{"formula": "InGaZnO4 quenched into the amorphous state at 270 K ps⁻¹", "case": "O atom (bonded to 1 In, 1 Ga and 1 Zn; 1.46 Å from the defect) at interstitial H (charge +1; as a hydroxyl; nearest metals Zn at 2.4 Å, Zn at 2.5 Å, Zn at 2.6 Å, Ga at 2.6 Å and In at 2.6 Å)", "xc": "DFT-r2SCAN", "remark": "such values missed their lab check; a learned potential made the glass", "nuclear quadrupole coupling constant C_Q of ¹⁷O [MHz]": 3.83, "EFG asymmetry parameter η": 0.43}